{"compound": "Sr2Pd5As3", "space_group": "Ibam, #72", "method": "r²SCAN", "EFG Vzz (Sr) [×10²¹ V/m²]": -1.33, "EFG asymmetry parameter η at the Sr site": 0.65, "absolute value of the nuclear quadrupole coupling constant of strontium [MHz]": 9.79, "frequency of the uppermost Sr NQR line [MHz]": 1.57}